PET-OMat-S+D3(BJ) (machine-learned potential) predicts that Y2H2SeS3 (space group Pm) (+0.75% uniaxial strain along [010]) has a ΔE vs. the undeformed cell of 0.269 meV/atom and a uniaxial stress σ (positive in tension) of 0.532 GPa. Tersoff (force field) gives SiGe (space group P3m1) (biaxial ε∥ = +4.5%, (0001) plane) a ΔE vs. the undeformed cell of 49.63 meV/atom and a mean biaxial stress (tension positive) of 7.713 GPa. PET-OMat-S (machine-learned potential) gives Ag3Sb (space group Pmmn) (+2.25% biaxial (010) strain at constant perpendicular cell length) a ΔE vs. the undeformed cell of 8.865 meV/atom and a mean biaxial stress (tension positive) of 2.986 GPa. AM05 gives MgZnS2 (space group R3m) (biaxial ε∥ = -4.5%, (0001) plane) a ΔE vs. the undeformed cell of 35.73 meV/atom and a mean biaxial stress (tension positive) of -6.224 GPa. PET-OMat-S (machine-learned potential) predicts that CN (space group Pnnm) (biaxial ε∥ = -3%, (010) plane) has a ΔE vs. the undeformed cell of 35.27 meV/atom and a mean biaxial stress (tension positive) of -28.79 GPa. r²SCAN predicts that K3TaSeTe3 (space group R3m) (ε_[1-100] = +2.4%, uniaxial) has a ΔE vs. the undeformed cell of -0.256 meV/atom and a uniaxial stress σ (positive in tension) of -0.050 GPa. GGA-PBEsol gives CaGe4O9 (space group C2) (+1% biaxial strain in the (010) plane) a ΔE vs. the undeformed cell of 1.476 meV/atom and a mean biaxial stress (tension positive) of 1.929 GPa. rigid-ion Morse (force field) gives nickel(II) stannate (NiSnO3) (space group R-3) (ε_[11-20] = -2.25%, uniaxial) a ΔE vs. the undeformed cell of 3.997 meV/atom and a uniaxial stress σ (positive in tension) of -5.041 GPa. MACE-MPA-0 (machine-learned potential) predicts that MgLaNi2P2 (space group P-3m1) (biaxial ε∥ = -1.5%, (11-20) plane) has a ΔE vs. the undeformed cell of 3.961 meV/atom and a mean biaxial stress (tension positive) of -2.624 GPa. GGA-PBEsol predicts that delafossite silver indium oxide (space group R-3m) (ε_[1-100] = -2.4%, uniaxial) has a ΔE vs. the undeformed cell of 3.470 meV/atom and a uniaxial stress σ (positive in tension) of -3.143 GPa. SG4 gives Sc2InGaO6 (space group P-3m1) (ε_[0001] = -2%, uniaxial) a ΔE vs. the undeformed cell of 3.713 meV/atom and a uniaxial stress σ (positive in tension) of -4.602 GPa. GGA-PBEsol predicts that Ba3SrHf4O12 (space group Amm2) (biaxial ε∥ = +2.4%, (001) plane) has a ΔE vs. the undeformed cell of 14.90 meV/atom and a mean biaxial stress (tension positive) of 6.877 GPa. DFT-LDA predicts that TiPd2 (space group I4/mmm) (ε_[100] = +2%, uniaxial) (remark: doubtful) has a ΔE vs. the undeformed cell of -4.407 meV/atom. PET-MAD-S 1.6 (machine-learned potential) predicts that Föppl-structure dilithium peroxide (+1.6% biaxial (10-10) strain at constant perpendicular cell length) has a ΔE vs. the undeformed cell of 2.425 meV/atom and a mean biaxial stress (tension positive) of 2.960 GPa. r²SCAN+D3(BJ) predicts that Au2N2C2SO (space group Pm) (biaxial ε∥ = +2%, (001) plane) has a ΔE vs. the undeformed cell of 0.716 meV/atom and a mean biaxial stress (tension positive) of 0.298 GPa. DFT-LDA gives Ga3AlP2As2 (space group Fmm2) ([010], [001] shear strain component = +5.4%) a ΔE vs. the undeformed cell of 11.59 meV/atom and a shearing stress (τ) of 3.247 GPa. MACE-MPA-0 (machine-learned potential) predicts that Sr2Bi2O7 (space group Imma) (biaxial ε∥ = -1%, (010) plane) has a ΔE vs. the undeformed cell of 1.658 meV/atom and a mean biaxial stress (tension positive) of -1.705 GPa. Stillinger-Weber (force field) predicts that zinc-blende ZnSe (biaxial ε∥ = -2%, (110) plane) has a ΔE vs. the undeformed cell of 6.199 meV/atom and a mean biaxial stress (tension positive) of -2.251 GPa. PET-OMat-S (machine-learned potential) predicts that Si (space group Ia-3) (-2% biaxial strain in the (001) plane) has a ΔE vs. the undeformed cell of 8.317 meV/atom and a mean biaxial stress (tension positive) of -3.791 GPa. MACE-MPA-0 (machine-learned potential) gives InGa4P5 (space group R3m) (-1% uniaxial strain along [0001]) a ΔE vs. the undeformed cell of 0.841 meV/atom and a uniaxial stress σ (positive in tension) of -1.221 GPa. r²SCAN gives SrBi2O6 (space group P-31m) (+1.5% biaxial strain in the (10-10) plane) a ΔE vs. the undeformed cell of 2.721 meV/atom and a mean biaxial stress (tension positive) of 1.793 GPa. Stillinger-Weber (force field) predicts that zinc-blende gallium mononitride (space group F-43m) (biaxial ε∥ = +3%, (110) plane) has a ΔE vs. the undeformed cell of 24.69 meV/atom and a mean biaxial stress (tension positive) of 11.22 GPa. r²SCAN+rVV10 gives InBN2 (space group P-4m2) (biaxial ε∥ = -0.75%, (110) plane) a ΔE vs. the undeformed cell of 1.385 meV/atom and a mean biaxial stress (tension positive) of -2.869 GPa. r²SCAN gives SrTiSi2O7 (space group Cmcm) (ε_[001] = +1.5%, uniaxial) a ΔE vs. the undeformed cell of 2.273 meV/atom and a uniaxial stress σ (positive in tension) of 3.891 GPa. r²SCAN gives Si2CN4 (space group Aea2) (+2.4% uniaxial strain along [100]) a ΔE vs. the undeformed cell of 3.413 meV/atom and a uniaxial stress σ (positive in tension) of 3.489 GPa. MACE-MPA-0 (machine-learned potential) gives Cd2Zn2S3Se (space group Cmm2) (+3.6% uniaxial strain along [010], other dimensions held) a ΔE vs. the undeformed cell of 8.305 meV/atom and a uniaxial stress σ (positive in tension) of 2.995 GPa. r²SCAN predicts that Al3PAs2 (space group P3m1) (ε_[1-100] = -1%, uniaxial) has a ΔE vs. the undeformed cell of 0.864 meV/atom and a uniaxial stress σ (positive in tension) of -1.249 GPa. BLYP predicts that calcium magnesium dioxide (CaMgO2) (space group Pmmn) (biaxial ε∥ = +1.6%, (001) plane) has a ΔE vs. the undeformed cell of 4.688 meV/atom and a mean biaxial stress (tension positive) of 4.014 GPa. r²SCAN predicts that ZnIn4N4S (space group R3m) (biaxial ε∥ = -1%, (0001) plane) has a ΔE vs. the undeformed cell of 2.639 meV/atom and a mean biaxial stress (tension positive) of -2.622 GPa. PET-OMAD-S (machine-learned potential) predicts that Pt6SiGe3 (space group C2/m) (+1.6% [100] uniaxial strain, lateral dimensions fixed) has a ΔE vs. the undeformed cell of 3.137 meV/atom and a uniaxial stress σ (positive in tension) of 3.993 GPa. SevenNet-0 (machine-learned potential) predicts that Hg5Se4Te (space group R3m) (ε_[0001] = +1.2%, uniaxial) has a ΔE vs. the undeformed cell of 0.508 meV/atom and a uniaxial stress σ (positive in tension) of 0.424 GPa. r²SCAN predicts that BaTiO3 (space group Amm2) (+2.25% shear strain between [100] and [001]) has a ΔE vs. the undeformed cell of 1.734 meV/atom and a shearing stress (τ) of 2.238 GPa.